Computed values

crystal; case; method; remark; net spin on all the Hf atoms [electrons]; net spin on all the In atoms [electrons]; net spin on all the O atoms [electrons]
ferroelectric orthorhombic hafnium dioxide; In dopant on a Hf site (In_{Hf}), q = -2, S = 1/2, approximately C1 symmetry; DD-PBE0 on HSE06 geometries; "this charge is never the stable one; the electron may be partly the host's own"; 0.13; 0.42; 0.44